amorphous In-Ga-O with In:Ga = 2:1, In atom (neighbours O at 2.12, 2.17, 2.20, 2.23 and 2.48 Å; H at 1.83 Å; nearest metal In at 3.23 Å; 1.83 Å from the defect) at interstitial H (charge -1; as H on metal; nearest metals In at 1.8 Å, In at 2.0 Å, In at 3.0 Å, In at 3.4 Å and Ga at 3.5 Å)
functional: LAK ΔSCF on r2SCAN geometries
remark: not checked against measurements; a learned potential made the glass; usually not the lowest form at this charge; includes a lasting rearrangement of the glass; without the cell's charged background, about 0.2 eV higher per unit of positive charge
indium 3d core-level binding energy minus its mean value in the film without defects: 0.14 eV